Simulation summary

r²SCAN gives CaCoS2O8 (space group C2/m) a net moment of 0.2 μB per atom.